Simulation summary

* rutile nickel dioxide: r2SCAN+rVV10 crystal density 5.822 g/cm^3, nearest-neighbor distance averaged over all atoms 1.837 Å, cell parameter a 4.248 Å, unit cell dimension c 2.866 Å, shortest Ni–X distance (X any atom) 1.837 Å
* MgCa2AsN in P4/mmm: r²SCAN crystal density 3.353 g/cm^3, nearest-neighbor distance averaged over all atoms 2.428 Å, cell parameter a 4.790 Å, unit cell dimension c 4.173 Å, average As-site bond length (12 nearest neighbors) 3.247 Å
* CuCa8 in Fm-3m: r²SCAN crystal density 1.784 g/cm^3, nearest-neighbor distance averaged over all atoms 3.097 Å, cell parameter a 11.27 Å, average Cu-site bond length (6 nearest neighbors) 2.844 Å
* GaAl3N4 in P3m1: r²SCAN crystal density 4.028 g/cm^3, nearest-neighbor distance averaged over all atoms 1.899 Å, cell parameter a 3.125 Å, unit cell dimension c 10.07 Å, average Al-site bond length (4 nearest neighbors) 1.896 Å
* galena (lead sulfide): r²SCAN crystal density 7.455 g/cm^3, nearest-neighbor distance averaged over all atoms 2.987 Å, cell parameter a 5.974 Å, average Pb-site bond length (6 nearest neighbors) 2.987 Å [expt.: density 7.5 g/cm³ (300 K), a = 5.936 Å (cubic, 299 K)]
* Ga4Li3NiCa2 in P-4m2: r²SCAN crystal density 3.887 g/cm^3, nearest-neighbor distance averaged over all atoms 2.638 Å, cell parameter a 4.234 Å, unit cell dimension c 10.45 Å, d_avg (Li site to first-shell neighbours) 2.547 Å
* carbon diselenide in Pnma: HSE06+D3 crystal density 2.822 g/cm^3, nearest-neighbor distance averaged over all atoms 1.688 Å, cell parameter a 9.263 Å, lattice parameter b 7.139 Å, unit cell dimension c 6.049 Å, d_avg (Se site to first-shell neighbours) 1.688 Å
* Mg2Hg5Se2Te5 in R3m: r²SCAN crystal density 6.635 g/cm^3, nearest-neighbor distance averaged over all atoms 2.755 Å, cell parameter a 4.549 Å, unit cell dimension c 77.42 Å, average Hg-site bond length (4 nearest neighbors) 2.805 Å
* ZrPbAl2O6 in R3, ordered, space group R3, 54% unlike pairs: r²SCAN crystal density 6.734 g/cm^3, nearest-neighbor distance averaged over all atoms 1.972 Å, cell parameter a 5.251 Å, unit cell dimension c 27.78 Å
* Rb2H4AsPO8 in C2: r²SCAN crystal density 3.089 g/cm^3, nearest-neighbor distance averaged over all atoms 1.451 Å, cell parameter a 10.87 Å, lattice parameter b 7.361 Å, unit cell dimension c 7.723 Å, interaxial angle β in the conventional cell 134.6 deg
* WTa3Te8 in P-6m2: r2SCAN+rVV10 crystal density 8.889 g/cm^3, nearest-neighbor distance averaged over all atoms 2.781 Å, cell parameter a 3.653 Å, unit cell dimension c 28.25 Å, average Te-site bond length (3 nearest neighbors) 2.781 Å
* VLiKF6 in P312: r²SCAN crystal density 3.004 g/cm^3, nearest-neighbor distance averaged over all atoms 1.966 Å, cell parameter a 5.357 Å, unit cell dimension c 4.693 Å, average K-site bond length (6 nearest neighbors) 2.505 Å
* AsNS2Cl6 in Immm: HSE06+D3 crystal density 2.348 g/cm^3, nearest-neighbor distance averaged over all atoms 2.015 Å, cell parameter a 7.059 Å, lattice parameter b 7.819 Å, unit cell dimension c 9.372 Å, average As-site bond length (6 nearest neighbors) 2.248 Å
* MnFe8Pt3Pd4 in P4mm: GGA-PBEsol crystal density 11.93 g/cm^3, nearest-neighbor distance averaged over all atoms 2.630 Å, cell parameter a 2.675 Å, unit cell dimension c 29.43 Å, d_avg (Pt site to first-shell neighbours) 2.685 Å
* GaRhV3Te8 in R3m: GGA-PBEsol crystal density 7.241 g/cm^3, nearest-neighbor distance averaged over all atoms 2.583 Å, cell parameter a 7.576 Å, unit cell dimension c 18.63 Å, average Rh-site bond length (6 nearest neighbors) 2.714 Å
* iron platinum in Pm-3m: GGA-PBEsol (remark: not the ground state) crystal density 15.12 g/cm^3, nearest-neighbor distance averaged over all atoms 2.616 Å, cell parameter a 3.020 Å, average Pt-site bond length (8 nearest neighbors) 2.616 Å [expt.: FePt (tetraferroplatinum, P4/mmm): density 15.07 g/cm³]